Computed values

1. BiSbSe₂Te (#166), 2D sheet, 3 layers: PBE+D3(BJ) CBM depth below vacuum 4.8 eV
2. rock-salt RbF (Fm-3m), (001) surface, 14.4 Å film: DFT-PBEsol ionization potential 5.8 eV
3. K₄NaCl₅(112̄0) surface (#166), 4.4 Å film: WC CBM depth below vacuum 0.6 eV
4. Ge₂SiN₄ (#122), indium incorporated on the germanium sublattice (InGe), 1 in 8: DFT-PBEsol calculated widest band gap in the vicinity of the Fermi level 2.099 eV, calculated energy separation between the highest filled and lowest empty states 0.000 eV
5. MgPbCSe(112̄0) surface (#160), 5.9 Å film: DFT-PBE (remark: doubtful: it includes the strain energy of another functional's geometry) surface energy γ -0.7 J m-2
6. Hf4Se3Te5 (P3m1): SCAN density of states within about 0.4 eV of the Fermi energy 0.199 states/eV per atom
7. MnFe, (101) film, about 8 Å thick ({111} on the underlying cubic axes), with Pd for the outermost Mn: DFT-PBEsol (remark: doubtful) degree of spin polarisation around EF -14.61 %, largest single-site spin moment (m_max) 1.977 μ_B
8. RhAl3 (Pm-3m), Mn substituting for Rh, 1 in 8: DFT-PBEsol density of states within about 0.4 eV of the Fermi energy 0.354 states/eV per atom, degree of spin polarisation around EF -13.81 %, cell spin magnetic moment 1.633 μ_B, largest single-site spin moment (m_max) 1.640 μ_B
9. Hf₂Ge (#140), neutral hafnium monovacancy (VHf), 24-atom cell, Ge-rich: DFT-PBE formation enthalpy 3.0 eV
10. Mg3H2Cl4 (I4/mmm): PET-OMat-S (machine-learned potential) E_f -1.3 eV/atom
11. LaO(110) surface (#225), 9.0 Å film: PBE+D4 workfunction 2.6 eV
12. Hf₄N₃(100) surface (#139), 9.0 Å film: DFT-PBEsol surface energy γ 1.8 J m-2